the gas-phase abstraction Rh(EtCp)(CO)2 + CH3 → Rh(cyclo[C(CHCH3)CHCHCHCH])(CO)2 + CH4 / PW6B95-D3(BJ)//ωB97X-D3(BJ) (remark: the same calculation in ωB97M-V missed its lab check on activation energies) / activation enthalpy at 298 K relative to the separated reactants on the doublet surface 25.3 kJ mol⁻¹
the gas-phase protolysis Nb(CH3O)2Cl3 + CH3OH → Nb(CH3O)3Cl2 + HCl / r2SCAN-D4//ωB97X-D3(BJ) (remark: the same calculation in ωB97M-V missed its lab check on activation energies; the saddle lies below the separated products) / H(TS) − H(separated reactants) at 298 K on the singlet (S = 0) surface -12.7 kJ mol⁻¹
the gas-phase protolysis SiF4 + CH3CH2OH → SiF3OCH2CH3 + HF / PW6B95-D3(BJ)//ωB97X-D3(BJ) (remark: the same calculation in ωB97M-V missed its lab check on activation energies) / H(TS) − H(separated reactants) at 298 K on the singlet (S = 0) surface 69.2 kJ mol⁻¹
the gas-phase ligand exchange Sb(N(CH3)2)3 + SiH2Cl2 → Sb(N(CH3)2)2Cl + SiH2ClN(CH3)2 / r2SCAN-D4//ωB97X-D3(BJ) (remark: not checked against measurements; part of the path wasn't followed, so the barrier may be higher; a lower saddle may exist) / H(TS) − H(separated reactants) at 298 K on the singlet (S = 0) surface 7.2 kJ mol⁻¹
homogeneous gas-phase step Sc(N(CH3)2)3 + CH3 ⟶ CH4 + Sc(CH3NCH2)(N(CH3)2)2 / r2SCAN-D4//ωB97X-D3(BJ) (remark: the same calculation in ωB97M-V missed its lab check on activation energies) / activation enthalpy at 298 K relative to the separated reactants on the doublet surface -20.6 kJ mol⁻¹
gas-phase reaction of Al(CH3CH(CH3)O)(CH3)2 with CH3OH to form Al(CH3CH(CH3)O)(CH3O)(CH3) and CH4 / r2SCAN-D4//ωB97X-D3(BJ) (remark: the same calculation in ωB97M-V missed its lab check on activation energies) / H(TS) − H(separated reactants) at 298 K on the singlet (S = 0) surface -33.8 kJ mol⁻¹
gas-phase protolysis NiCp2 + CH3SH → Ni(CH3S)Cp + CpH / r2SCAN-D4//ωB97X-D3(BJ) (remark: the same calculation in ωB97M-V missed its lab check on activation energies; the saddle lies below the separated products) / activation enthalpy ΔH‡ at 298 K for the triplet pathway from isolated reactants 45.3 kJ mol⁻¹
the gas-phase protolysis RhH(PF3)4 + HCl → RhCl(PF3)4 + H2 / r2SCAN-D4//ωB97X-D3(BJ) (remark: the same calculation in ωB97M-V missed its lab check on activation energies) / H(TS) − H(separated reactants) at 298 K on the singlet (S = 0) surface 123.5 kJ mol⁻¹